First-principles data

Q: What does PBE give for GeNi<sub>3</sub>PtSi<sub>3</sub> (#6) (+3% uniaxial strain along [100])?
A: The D(E) averaged from about 0.2 eV below to about 0.2 eV above E<sub>F</sub> is 0.293 states/eV per atom.

Q: What does RPBE give for PtPd<sub>4</sub>RuSi<sub>3</sub> (platinum palladium ruthenium silicide) (#6)?
A: The D(E) averaged from about 0.2 eV below to about 0.2 eV above E<sub>F</sub> is 0.408 states/eV per atom.

Q: What does PBE give for intermetallic Mo<sub>2</sub>Co<sub>3</sub>Ni<sub>3</sub> (#99) (on the lattice of Fe2Co3Ni3)?
A: The D(E) averaged from about 0.2 eV below to about 0.2 eV above E<sub>F</sub> is 1.140 states/eV per atom.

Task: estimate the PBEsol result for RuWN<sub>2</sub> (ruthenium tungsten nitride) (#123) (on the lattice of ZrWN2).
Answer: D(E) averaged from about 0.2 eV below to about 0.2 eV above E<sub>F</sub> 0.870 states/eV per atom and average electron speed at the Fermi level 3.372 10⁵ m/s

Task: estimate the PBE result for ordered In<sub>0.5</sub>Ga<sub>0.5</sub> (#39).
Answer: D(E) averaged from about 0.2 eV below to about 0.2 eV above E<sub>F</sub> 0.252 states/eV per atom

Q: What does PBEsol give for L10 NiZn?
A: The D(E) averaged from about 0.2 eV below to about 0.2 eV above E<sub>F</sub> is 0.313 states/eV per atom and the average electron speed at the Fermi level is 7.230 10⁵ m/s.

Task: estimate the PBEsol result for intermetallic FePtPd<sub>2</sub> (#216).
Answer: D(E) averaged from about 0.2 eV below to about 0.2 eV above E<sub>F</sub> 0.785 states/eV per atom, average electron speed at the Fermi level 3.017 10⁵ m/s, spin polarization around the Fermi energy -17.24 % and maximum site-projected spin moment 3.171 μB

Task: estimate the r2SCAN result for intermetallic NiPd (#166).
Answer: D(E) averaged from about 0.2 eV below to about 0.2 eV above E<sub>F</sub> 0.569 states/eV per atom, average electron speed at the Fermi level 4.981 10⁵ m/s, spin polarization around the Fermi energy -49.52 % and maximum site-projected spin moment 0.995 μB